Simulation summary

When anatase TiO2 with 1 Ca for Ti and 2 Ta for Ti in 16 formula units (lowest arrangement found, stress-free, space group P1, the ideal anatase cell's axes a ≤ b) is calculated with DFT (PBEsol) (remark: the same calculation in r2SCAN+rVV10 missed its lab check; the cell is polar, so this may be a frozen ferroelectric's response), the soft-mode frequency along a is 141 cm-1, the soft-mode frequency along b is 200 cm-1, the soft-mode frequency along c is 295 cm-1, the soft-mode share of the ionic permittivity along a is 0.10, the soft-mode share of the ionic permittivity along b is 0.10 and the soft-mode share of the ionic permittivity along c is 0.13.
We ran r2SCAN meta-GGA on an O atom (bonded to 2 In and 1 Ga; 2.81 Å from the defect) at an O vacancy holding two H (charge +2; as one H on metal and a hydroxyl; the missing O was bonded to 3 In and 1 Zn; nearest metals Zn at 1.8 Å, In at 2.1 Å, In at 2.4 Å, In at 2.4 Å and Ga at 3.8 Å) in amorphous 2:1:1 indium-gallium-zinc oxide (remark: not checked against measurements; a learned potential made the glass; without the cell's charged background, about 0.2 eV higher per unit of positive charge; with the core hole its sign may differ) and found that its initial-state O 1s binding-energy shift (relative to its element's mean in the defect-free film) is 0.42 eV and its initial-state O 1s binding-energy shift (relative to the same atom without the defect) is 0.60 eV.
When the gas-phase bond fission of N2H yielding NH + N (parent molecule: diazenyl radical) is calculated with r2SCAN-D4//ωB97X-D3(BJ) (remark: not checked against measurements; the neutral has a lower form), the bond dissociation energy at 0 K is 5.90 eV.
When indium at the hafnium position (In_Hf) in m-hafnium oxide (q = -1) is calculated with r2SCAN meta-GGA, the distance from In to O (the 7th nearest O) is 2.37 Å and the stretching force constant between In and O (the 7th nearest O) is 0.2 eV/Å².
When HCl* → Cl* + H* on Cl-precovered Mo(110) (5.3 Cl atoms/nm²) (supercell area of 1.12 nm²) is calculated with harmonic transition-state theory on RPBE//rev-vdW-DF2 (remark: any barrier to entering the layer is left out; the saddle is mainly another motion than the bond's breaking), the log10 of the reaction probability per collision from the gas (300 °C, if the layer doesn't block it) is -6.0.
We ran r2SCAN meta-GGA on CsCl-type InPd (after r2SCAN structural relaxation) and found that its ballistic conductance per area (across the (001) plane) is 0.832 ×10¹⁵ S/m², its ballistic conductance per area (across the (110) plane) is 0.817 ×10¹⁵ S/m² and its ballistic conductance per area (across the (111) plane) is 0.847 ×10¹⁵ S/m².
When RhCl(PF3) on N-precovered Rh(111) (6.0 N/nm²) (supercell area of 1.01 nm²) is calculated with optB88-vdW//rev-vdW-DF2 (remark: the same calculation in rev-vdW-DF2 missed its lab check on clean surfaces; the layer has a lower arrangement that the search missed), the formation energy (against Rh(s), HCl(g), HF(g), PH3(g) and H2(g)) is -3.11 eV and the change in adsorption energy from the clean surface (positive if weaker) is 0.32 eV.
We ran ωB97M-V//ωB97X-D3(BJ) on gaseous SnHF (name: fluorohydridotin) and found that its Sn 5p share of the extra electron's orbital in the relaxed anion is 95 % and its root-mean-square radius of the extra electron's orbital in the relaxed anion is 2.2 Å.
We ran ωB97X-D3(BJ) on gaseous MoF2Cl⁻ (quintet, anion of: chlorodifluoromolybdenum) and found that its harmonic wavenumber (mode 1 of 6 in ascending order) is 62 cm-1, its harmonic wavenumber (mode 2 of 6 in ascending order) is 106 cm-1, its harmonic wavenumber (mode 3 of 6 in ascending order) is 190 cm-1, its harmonic wavenumber (mode 4 of 6 in ascending order) is 296 cm-1, its harmonic wavenumber (mode 5 of 6 in ascending order) is 504 cm-1 and its harmonic wavenumber (mode 6 of 6 in ascending order) is 556 cm-1.
We ran r2SCAN+rVV10 on rutile TiO2 with 2 Al_Ti and 1 V_O per 16-f.u. cell ((110) epilayer, +2% biaxial strain, most stable atomic arrangement identified, sp. gr. Cm) (remark: not checked against measurements; the rutile cell can't hold a distortion that may lower it; for one orientation of the dopants) and found that its strain energy relative to the stress-free cell is 36.6 meV per formula unit and its mean in-plane stress (positive if tensile) is 8.9 GPa.
When the reaction SiHCl2* → SiCl2* + H* on Si-terminated C54-TiSi2(111) is calculated with r2SCAN+rVV10//rev-vdW-DF2 (remark: the same calculation in rev-vdW-DF2 missed its lab check), the activation barrier from the adsorbed reactant is 0.29 eV.
When one F atom replacing one O atom in amorphous In-Ga oxide (In:Ga atomic ratio 2:1) (O site with Ga–O = 1.83 Å and In–O = 2.03, 2.11 Å before defect formation) is calculated with HISS (remark: a learned potential made the glass; not checked against measurements; one site in one model), the reaction energy of filling the O vacancy (negative if favourable) (from ½F2, charge 0 when empty and +1 when filled, Fermi level at the conduction band minimum) is -4.50 eV and the reaction energy of filling the O vacancy (negative if favourable) (from ½F2, charge +2 when empty and +1 when filled, Fermi level at the conduction band minimum) is -4.66 eV.
When an O atom (bonded to 2 In and 1 Ga; 3.18 Å from the defect) at an O vacancy (charge 0; the missing O was bonded to 2 In and 1 Ga; nearest metals In at 1.7 Å, In at 2.1 Å, Ga at 2.4 Å, Ga at 3.1 Å and Ga at 3.4 Å) in amorphous InGaZnO4 (cooled at 270 K/ps) is calculated with r2SCAN meta-GGA (remark: such values missed their lab check; a learned potential made the glass; the structure isn't a minimum in HSE06), the quadrupole coupling C_Q of ¹⁷O is 5.53 MHz and the field-gradient asymmetry η is 0.27.
When calcium at the carbon position (Ca_C) in 3C-silicon carbide (charge state +3, 1 unpaired electron, off-center Ca, free-carrier scattering neglected, defect concentration 1×10²⁰ cm⁻³) is calculated with PBEsol (partly with r2SCAN force constants) + T-matrix and Boltzmann transport (remark: the same calculation in r2SCAN missed its lab check on dopants that give free carriers; the defect's scattering is probably a little low; leaves out scattering by the defect's spin or reorientation; may not be converged in the phonon mesh; from a small supercell, whose images affect the defect strongly), the reduction of the lattice thermal conductivity at 300 K is 67 % and the added thermal resistivity at 300 K is 4.2 m K/kW.
When aqueous-phase [VF2(H2O)4]+ (octahedral coordination, spin triplet) is calculated with B3LYP-D4/C-PCM with no outer waters, the shortest bond length from V to F is 1.830 Å, the longest bond length from V to F is 1.835 Å, the shortest bond length from V to water is 2.081 Å and the longest bond length from V to water is 2.134 Å.
We ran rev-vdW-DF2//r2SCAN+rVV10 on the reaction Si-H* + MoO2Cl2 → Si-MoO2Cl* + HCl (ligand exchange on a hydrogen-ended surface) on H-terminated Si(100)-(2×1) with one H per dimer atom (1.18 nm² supercell) (remark: not checked against measurements) and found that its activation barrier (from the adsorbed state) is 1.26 eV, its transition-state energy (relative to the separated reactants) is 0.88 eV, its reverse barrier (from the adsorbed products) is 0.44 eV and its overall barrier (largest rise from any state to a later one, desorption included) is 1.26 eV.
We ran RPBE ΔSCF on r2SCAN+rVV10 geometries on a Mg atom (bonded to 6 C, and to O of the surface) of intact adsorbed MgCp2 on Ru(0001) slab with an ordered (2×2) overlayer of O adatoms in threefold hcp positions (¼ monolayer) (at a coverage of 0.99/nm²) (remark: not checked against measurements; partly dissociated, with a bond stretched by over 18%) and found that its core-level Mg 2p3/2 binding-energy shift (relative to Mg bonded to 10 C in gaseous MgCp2, after adding the adsorbate-free surface's work function) is -0.87 eV.
We ran ωB97X-D3(BJ) on the transition state for Al(CH3)3 + Si(OH)(OSiH3)3 → Al(OSi(OSiH3)3)(CH3)2 + CH4 in the gas phase (singlet path; second reactant: a molecular model of a lone silanol; surface modeled: silica) and found that its H-C distance (forming bond) is 1.55 Å and its H-C Mayer bond order (forming bond) is 0.35.
When the band of the O-H stretch of OH bonded to two Al (the lower in wavenumber of 2 such; one mode per cell) at the reacting site before the step O-H* + MoCl5 → O-MoCl4* + HCl on hydroxylated α-Al2O3(0001), with 15.3 bridging OH per nm² (1.4 nm² cell) is calculated with r2SCAN+rVV10, the mean length of the stretching bonds is 0.961 Å and the Cartesian force constant between the bond's two atoms (along the bond) is 49.2 eV/Å².
When atomic F adsorbate on the RuAl(100) surface with Al termination is calculated with optB88-vdW//rev-vdW-DF2 (remark: the same calculation in rev-vdW-DF2 missed its lab check on binding energies), the harmonic free energy of adsorption at 10 Pa (200 °C) is -4.97 eV, the harmonic free energy of adsorption at 10 Pa (300 °C) is -4.77 eV and the harmonic free energy of adsorption at 10 Pa (400 °C) is -4.56 eV.
When the Ia-3 phase of In2O3 with tantalum incorporated at 3.12% of its indium sites (9.5×10²⁰ dopants per cm³) (neutral dopants periodically arranged on sites of symmetry 2 with 6-fold oxygen coordination, undoped lattice constants from r2SCAN, SOC omitted) is calculated with TASK on r2SCAN geometries (remark: not checked against measurements; another form is close in energy, and other methods may prefer it), the Fermi level above the conduction band edge (undoped host with as many electrons in jellium) is 1.612 eV.
We ran DFT (PBEsol) on Ba-alloyed SrTiO3 perovskite with 4 Ba on the Sr sublattice per 8 formula units (one quasi-random cell, (001) film clamped to the lattice of LaNiO3, space group P42mc, pseudocubic axes a ≤ b) (remark: not checked against measurements; functionals give different forms of the perovskite cell; for one orientation of the dopants; omits the quantum motion that keeps real SrTiO3 non-polar; includes local shifts around the defects) and found that its mean polar displacement of Ti along a is 0.000 Å, its mean polar displacement of Ti along b is 0.000 Å and its mean polar displacement of Ti along c is 0.308 Å.
We ran r2SCAN+rVV10 on rescaled PBEsol geometries on the (553) surface of NiSi2 (fluorite structure, unreconstructed, terrace ending in a whole Si-Ni-Si layer, vicinal to (111), second lowest-energy edge termination in PBEsol at midway chemical potentials, whose least coordinated atom is Ni with 4 neighbours, with 1 fewer Si atom per period than the crystal and its terraces would have) (remark: not checked against measurements) and found that its work function is 4.76 eV.
When the aqueous Si(OH)F2-OSiH3 + H2O2 reaction (Si–O cleaved, etchant O–O bond preserved, SiO2 cluster model) (1 M etchant, 3 more waters treated explicitly, associative channel) is calculated with LC-ωPBE-D3(BJ)/SMD//B3LYP-D4 (remark: this method missed its lab check), the Gibbs energy of the reactant complex relative to the separated reactants (25 °C) is 27.4 kJ/mol, the Gibbs energy of the first transition state relative to the separated reactants (Si-O forms and H transfer, 25 °C) is 46.4 kJ/mol, the Gibbs energy of the first intermediate relative to the separated reactants (adduct, 25 °C) is 41.3 kJ/mol, the Gibbs energy of the second transition state relative to the separated reactants (H transfer, 25 °C) is 67.6 kJ/mol, the Gibbs energy of the second intermediate relative to the separated reactants (adduct, 25 °C) is 68.5 kJ/mol and the Gibbs energy of the third transition state relative to the separated reactants (Si-O breaks, 25 °C) is 75.1 kJ/mol.
We ran r2SCAN-D4//rev-vdW-DF2 on gaseous GaC2H8N in the saturated vapor over solid Ga3(NMe2)3H6 (molecular solid, P21/c, 4 f.u. per primitive cell) (remark: the same calculation in rev-vdW-DF2 missed its lab check on differences between like compounds; melting and decomposition are ignored; this method overstates metal-organics' vapor pressures, on average over tenfold) and found that its mole fraction (at the temperature where the vapor pressure is 1 Torr) is 8.4e-07.
We ran r2SCAN+rVV10 on Co(CO)3(NO)-adsorbed α-cristobalite SiO2 (101) surface, 4.9 single silanol groups/nm² (0.61 intact molecules per nm²) and found that its net Bader charge on the adsorbate is 0.00 e and its vacuum level shift on adsorption is -0.04 eV.
When butanal adsorbed on O-covered TiN(111) (1 ML O in the sites the next N layer would occupy), 1/3 of the O carrying H (surface cell area 0.93 nm²) is calculated with r2SCAN+rVV10 (remark: not checked against measurements), the molecular adsorption energy (negative if bound) is -0.79 eV.
We ran r2SCAN+rVV10//rev-vdW-DF2 on the reaction IrF6* + SiI3* → IrF5* + SiFI3* on Si-terminated IrSi(011) (axes b < a < c) (remark: the same calculation in rev-vdW-DF2 missed its lab check; only an estimate, as no saddle converged) and found that its activation barrier from the separately adsorbed reactants is 3.66 eV.
We ran r2SCAN+rVV10 on 1T-PtS2 monolayer, free-standing, with adjacent upper-face and lower-face S vacancies at minimum separation and one Hf atom (at the first-order saddle point of the penetration path) and found that its deformation energy of the sheet is 5.23 eV.
We ran RPBE on a carbon–hydrogen defect pair (C_Ge–H_i) in α-germanium (at the measured lattice, charge -1, C3v symmetry, local vibrational mode: the 2nd highest of 4, a bend or wag of H across its bond to C, 2-fold degenerate) and found that its harmonic wavenumber (64-site cell, one k-point) is 1019 cm-1.
When the second transition state in the aqueous cleavage of the Ge-O bond of Ge(OH)3-OSiH3 (a cluster model of SiGe's oxide) by HF with H3O⁺ (3 further explicit waters, etchant at 1 mol/L, its parts already together, associative path; at this point: H transfer) is calculated with B3LYP-D4/C-PCM, the Ge-O distance (bond to the leaving group) is 1.938 Å and the magnitude of the imaginary frequency is 484 cm-1.
When gaseous InH2Ph (name: dihydrido(phenyl)indium) is calculated with B2GP-PLYP-D3(BJ)//ωB97X-D3(BJ) (remark: not checked against measurements), the vertical ionization energy is 9.18 eV, the adiabatic ionization energy is 8.52 eV, the vertical electron affinity is 0.31 eV, the adiabatic electron affinity is 0.59 eV and the anion vertical detachment energy is 1.27 eV.